{"formula": "cubic RuSi", "sg": "Pm-3m, No. 221", "case": "randomly located ruthenium vacancy defects (V_Ru), c = 6.1/100 per lattice site, or 12% relative to Ru sites only", "xc": "r²SCAN on PBEsol geometries", "estimated relative weight of Si states in the Fermi-level PDOS [%]": 17, "estimated relative weight of Ru states in the Fermi-level PDOS [%]": 83}
{"formula": "a 2-atom Co cluster on bare TiN(111), ending in Ti", "case": "lowest form found, unreacted with the surface", "xc": "DFT-PBEsol", "remark": "the same calculation in r2SCAN+rVV10 missed its lab check; includes a change of the slab's own moment; the slab's magnetism may be an artefact; its magnetic state differs between methods", "energy per metal atom referenced to the bulk phase of the metal [eV]": 0.57, "E_bind per atom, free-atom reference (positive = stable) [eV]": 5.25}
{"formula": "Al3Sc", "sg": "Pm-3m", "case": "free-standing 1.02 nm thick (100) film, 5 atomic layers, both faces Al-terminated, with 6 F atoms/nm² adsorbed in an ordered layer on the top face", "xc": "DFT-r2SCAN", "remark": "not checked against measurements", "surface binding energy per adsorbed F atom with respect to ½ F2 (negative if favourable, not ZPE-corrected) [eV]": -4.41}
{"formula": "protonolysis reaction BCl3(g) + HN(CH3)2(g) → BCl2N(CH3)2(g) + HCl(g)", "xc": "ωB97X-D3(BJ)", "ΔS of reaction at 1 bar and 298 K [J/(mol K)]": -20.1, "zero-point energy difference (products minus reactants) [kJ/mol]": -7.7}
{"formula": "α-Si3N4", "case": "Br_N, substitutional on Wyckoff site 6c, surrounded by 3 silicon atoms at a mean 1.73 Å, atoms taken from and returned to the pure elements", "xc": "DFT-HSE06", "remark": "not checked against measurements", "E_form at the VBM (q = -3) [eV]": 20.90, "E_form at the VBM (q = -4) [eV]": 26.90}
{"formula": "amorphous multicomponent oxide with In, Ga and Zn cations in a mole ratio of 1:3:2", "case": "Ga atom (bonded to 4 O; 3.06 Å from the defect) at an O vacancy holding two H (charge 0; as two H on metals; the missing O was bonded to 2 In and 1 Ga; nearest metals In at 1.8 Å, Ga at 1.8 Å, In at 2.3 Å, Ga at 3.1 Å and Ga at 3.2 Å)", "xc": "DFT-r2SCAN", "remark": "such values missed their lab check; a learned potential made the glass", "⁷¹Ga QCC (C_Q) [MHz]": 12.7, "asymmetry parameter η of the electric field gradient tensor": 0.71}
{"formula": "gaseous InMe2(iPr)", "xc": "PBE0-D3(BJ)", "minimum In-C distance from the central atom to a ligand [angstrom]": 2.167, "maximum In-C distance between the central atom and its ligands [angstrom]": 2.191, "intrinsic atomic orbital charge on the central In [e]": 0.97, "QTAIM atomic charge q(In) at the central atom [e]": 1.22}
{"formula": "Ta((CH3)3CN)(N(CH3)2)2N adsorbed on N-terminated ε-TaN(10-11)", "xc": "r²SCAN+rVV10//rev-vdW-DF2", "remark": "the same calculation in rev-vdW-DF2 missed its lab check", "ΔEf [Ta(s), CH4(g), NH3(g), H2(g) reference] [eV]": 1.70}
{"formula": "tetragonal Pd2YO4", "sg": "I41/a, No. 88", "case": "structure optimized with r2SCAN", "xc": "r²SCAN + spin-orbit coupling + Boltzmann transport with a constant mean free path", "remark": "the same calculation in r2SCAN missed its lab check; the mean Hall coefficient's sign depends on the scattering that is assumed; so anisotropic that a polycrystal's value can lie far from the mean; numerically unsure, as it hardly conducts in one direction", "ordinary Hall effect (OHE) coefficient in a weak a-axis magnetic field at 295 K (negative for electrons) [×10⁻¹⁰ m³/C]": 3.24, "RH (ordinary, B → 0, B ∥ c, T = 295 K, negative if electron-like) [×10⁻¹⁰ m³/C]": 0.385, "ordinary ⟨RH⟩ (295 K, B → 0, orientation average) [×10⁻¹⁰ m³/C]": 2.29}
{"formula": "reaction 3 AlH3(N(CH3)3)(g) + Ni(CH2CHCH2)2(g) → NiAl3(s) + 3 N(CH3)3(g) + 2 CH3CHCH2(g) + 7/2 H2(g)", "xc": "rev-vdW-DF2", "remark": "this method missed its lab check, putting depositions too far uphill", "reaction energy from total electronic energies [eV]": -3.26, "free energy change of the reaction at 200 °C, 1 bar of each gas [eV]": -6.00, "free energy change of the reaction at 300 °C, 1 bar of each gas [eV]": -6.57, "free energy change of the reaction at 400 °C, 1 bar of each gas [eV]": -7.14}
{"formula": "amorphous multicomponent oxide with In, Ga and Zn cations in a mole ratio of 4:1:1", "case": "O atom (neighbours Zn at 1.97 Å (which has 4 O), In at 2.17 Å (5 O), In at 2.25 Å (6 O), In at 2.33 Å (6 O)), pristine, quenched model 1", "xc": "r²SCAN ΔSCF", "remark": "not checked against measurements; a learned potential made the glass", "O 1s core-level shift (CLS) from the mean O binding energy in the pristine film [eV]": -0.19}
{"formula": "gaseous Ru(C6H6)(cod)", "case": "name: (benzene)(1,5-cyclooctadiene)ruthenium", "xc": "r²SCAN-D4//ωB97X-D3(BJ)", "remark": "not checked against measurements", "IE_v [eV]": 6.71, "ionization energy (adiabatic) [eV]": 6.16}
{"formula": "(20-21)[1-210] symmetric tilt grain boundary in hcp Re", "xc": "DFT-PBEsol", "remark": "the same calculation in r2SCAN missed its lab check", "γGB [J m-2]": 1.018}
{"formula": "low-density non-crystalline InGaZnO4 (mass density 5.53 g/cm³)", "case": "O atom (neighbours Ga at 1.83 Å (which has 4 O), Ga at 1.89 Å (4 O), In at 2.20 Å (6 O)), pristine, quenched model 5", "xc": "HSE06 ΔSCF on r²SCAN geometries", "remark": "not checked against measurements; a learned potential made the glass", "O 1s core-level shift (CLS) from the mean O binding energy in the pristine film [eV]": 0.10}
{"formula": "Si at the Σ13 (31-40)[0001] symmetric tilt grain boundary in hcp Ru", "case": "solute coverage of one atom per 0.83 nm²", "xc": "DFT-PBEsol", "remark": "only its sign in r2SCAN was checked against measurements", "free-surface minus interface segregation energy per solute atom (Rice-Wang, negative = embrittling), with the most stable site on either fracture surface [eV]": -0.49}
{"formula": "adsorbed BH3 on Ir(111) with preadsorbed B at 21.3 atoms/nm²", "case": "simulation cell of 1.03 nm² in the surface plane", "xc": "rev-vdW-DF2", "remark": "the surface itself rearranges; the search may have missed a lower arrangement of the layer", "net charge of the adsorbed species by Bader analysis [e]": -0.52, "adsorption-induced work function change [eV]": -0.24, "highest harmonic wavenumber of the adsorbate [cm^-1]": 2573}
{"formula": "C", "sg": "Fd-3m", "case": "interstitial Mn, in the lowest form on its migration path", "xc": "DFT-HSE06", "remark": "the same calculation in r2SCAN missed its lab check", "minimum principal component of the elastic dipole tensor for q = 0 (positive = expansive) [eV]": 17.6, "intermediate eigenvalue of the elastic dipole tensor in charge state 0 (positive for lattice expansion) [eV]": 38.2, "largest principal value of the elastic dipole tensor in charge state 0 (positive for lattice expansion) [eV]": 81.6}
{"formula": "the gas-phase dissociation Me2C=CH2⁺ → CH3CCH2⁺ + CH3", "case": "parent molecule: isobutene", "xc": "ωB97M-V//ωB97X-D3(BJ)", "remark": "not checked against measurements", "dissociation energy (T = 0 K) [eV]": 2.65}
{"formula": "the reaction 2 Ru(dmbd)(CO)3(g) + 3 SiH4(g) → Ru2Si3(s) + 4 CH3CCH(g) + 6 CO(g) + 8 H2(g)", "case": "dmbd: 2,3-dimethylbutadiene", "xc": "ωB97M-V with measured sublimation enthalpies and rev-vdW-DF2's formation energy of the solid", "remark": "this method missed its lab check", "298 K reaction enthalpy [eV]": 6.21}
{"formula": "the reaction CHCHCH* → C2H2* + CH* on Al-terminated θ-CuAl2(001)", "xc": "harmonic transition-state theory on optB88-vdW//rev-vdW-DF2", "remark": "the same calculation in rev-vdW-DF2 missed its lab check on barriers; a much lower path may exist", "lg(k_fwd/s⁻¹) at 200 °C": -3.5, "lg(k_fwd/s⁻¹) at 300 °C": -0.6, "lg(k_fwd/s⁻¹) at 400 °C": 1.4, "300 °C reverse rate constant per site at unit coverages, log10(k/s⁻¹)": -0.7}
{"formula": "amorphous In-Ga-Zn oxide (In:Ga:Zn = 1:2:1)", "case": "O atom (bonded to 1 In, 1 Ga and 1 Zn; 2.88 Å from the defect) at an O vacancy holding two H (charge +2; as one H on metal and a hydroxyl; the missing O was bonded to 1 In, 2 Ga and 1 Zn; nearest metals Ga at 1.7 Å, Ga at 2.2 Å, In at 2.4 Å, Zn at 2.5 Å and Zn at 3.6 Å)", "xc": "LAK on r²SCAN geometries", "remark": "such values missed their lab check; a learned potential made the glass; the sign means little, as η is near 1", "¹⁷O quadrupole coupling C_Q (eQV_zz/h) [MHz]": -4.42}
{"formula": "wurtzite AlN", "sg": "P63mc", "case": "Ru on Al's site, net spin 1 μB at charge 0 and 2 μB at charge -1", "xc": "DFT-r2SCAN", "remark": "the spin is unsure; this method missed its lab check", "(-/0) acceptor level above the valence band [eV]": 3.04, "(-/0) acceptor level below the conduction band [eV]": 1.87}
{"formula": "amorphous multicomponent oxide with In, Ga and Zn cations in a mole ratio of 1:4:1", "case": "In atom (bonded to 5 O; 2.69 Å from the defect) at an O vacancy holding two H (charge +2; as one H on metal and a hydroxyl; the missing O was bonded to 3 Ga; nearest metals Ga at 1.8 Å, Ga at 2.4 Å, Ga at 2.8 Å, Ga at 2.9 Å and Ga at 3.1 Å)", "xc": "DFT-r2SCAN", "remark": "not checked against measurements; a learned potential made the glass; without the cell's charged background, about 0.2 eV higher per unit of positive charge; with the core hole its sign may differ", "In 1s binding energy shift without final-state effects, relative to the In average in the defect-free film [eV]": 0.17, "initial-state contribution to the In 1s binding energy shift, referenced to the same atom with no defect present [eV]": 0.15}
{"formula": "Sr-doped wurtzite ZnO with Sr on 25% of cation sites", "case": "0 GPa, Zn36Sr12O48 quasirandom supercell, single configuration, one polar domain", "xc": "DFT-r2SCAN", "remark": "the same calculation in r2SCAN+rVV10 missed its lab check", "effective thin-film piezoelectric constant d33,f, clamped in plane, along c [pm/V]": 9.45}
{"formula": "amorphous Ga-Zn mixed oxide with a molar Ga-to-Zn ratio of 5:1", "case": "O atom (neighbours Ga at 1.84 Å (which has 3 O), Ga at 1.87 Å (4 O), Ga at 1.94 Å (5 O); 2.93 Å from the defect) at an O vacancy holding one H (charge 0; as H on metal; the missing O was bonded to 2 Ga and 1 Zn; nearest metals Ga at 1.7 Å, Ga at 1.8 Å, Zn at 2.4 Å, Ga at 2.9 Å and Ga at 3.1 Å)", "xc": "HSE06 on r²SCAN geometries", "remark": "a learned potential made the glass; this form is never the stable one in HSE06", "spin-up minus spin-down s-electron count in the atomic PAW sphere [electrons]": 0.005, "p-electron spin moment of the atom within its PAW sphere [electrons]": 0.054}
{"formula": "the fourth transition state in the aqueous cleavage of the B-N bond of B(OH)2-NHB(NH2)2 (a cluster model of boron nitride) by F⁻", "case": "3 further explicit waters, etchant at 1 mol/L, associative path; at this point: B-N breaks", "xc": "B3LYP-D4/C-PCM", "B–N_LG distance (LG: leaving group) [angstrom]": 2.024, "imag. freq. (abs. value) [cm^-1]": 273}
{"formula": "adsorbate-free Al(111)", "case": "O atom (bonded to 3 Al of the surface; one of 2 alike) of reacted O2 (split into 2 × O (on Al)), areal coverage of 0.91 per square nanometer", "xc": "r²SCAN ΔSCF on r²SCAN+rVV10 geometries", "remark": "its lab check passed, but had no case like this; other products may be lower", "O 1s XPS peak position on a Fermi-referenced binding-energy scale calibrated with one measured line [eV]": 531.00}
{"formula": "pair of neutral V and Bi atoms in vacuum", "case": "lowest electronic state found, unrestricted calculation", "xc": "scalar-relativistic CCSD(T)", "remark": "less sure, as one determinant describes the pair poorly; unlike r2SCAN's", "N↑ − N↓ at 1.4 Å separation": 2}
{"formula": "gas-phase dissociation SiH3(CH2SiMe3) → SiH2(CH2SiMe3) + H", "xc": "B2GP-PLYP-D3(BJ)//ωB97X-D3(BJ)", "remark": "not checked against measurements", "0 K bond dissociation energy [eV]": 3.80}
{"formula": "pristine (010) facet of Pnma NiSi (smallest lattice constant b)", "case": "surface Ni atom (bonded to 4 Si, and to C and Zn of the adsorbate; 0.3 Å above the adsorbate-free surface's top heavy atom) beside intact adsorbed ZnMe2, areal coverage of 0.89 per square nanometer", "xc": "r²SCAN+rVV10", "remark": "the thin slab distorts; the surface is metastable, as it has a lower form; at best metastable, as a reacted form is lower", "smallest bonded Ni–Si distance [angstrom]": 2.29, "longest Ni–Si bond length [angstrom]": 2.41, "surface–adsorbate Ni–C bond length [angstrom]": 2.23, "surface–adsorbate Ni–Zn bond length [angstrom]": 2.51}
{"formula": "adsorbed SiH4 on the Si-terminated (111) surface of C54-phase TiSi2 at a N(CH3)2 precoverage of 3.7 nm⁻²", "case": "simulation cell of 1.36 nm² in the surface plane", "xc": "rev-vdW-DF2", "remark": "a rough estimate, and no saddle", "barrier to passage of the molecule through the surface layer, measured from the gas phase [eV]": 0.16}
{"formula": "amorphous multicomponent oxide with In, Ga and Zn cations in a mole ratio of 2:3:1", "case": "O atom (neighbours In at 2.11 Å (which has 5 O), Ga at 2.14 Å (5 O), In at 2.20 Å (6 O), In at 2.36 Å (4 O); 3.3 Å from the defect) at an O vacancy holding one H (charge 0; as H on metal; the missing O was bonded to 1 In and 2 Ga; nearest metals In at 1.8 Å, Ga at 1.9 Å, Ga at 2.4 Å, Zn at 2.8 Å and In at 3.0 Å)", "xc": "HSE06 on r²SCAN geometries", "remark": "a learned potential made the glass; this form is never the stable one in HSE06", "spin-up minus spin-down s-electron count in the atomic PAW sphere [electrons]": 0.008, "p-electron spin moment of the atom within its PAW sphere [electrons]": 0.063}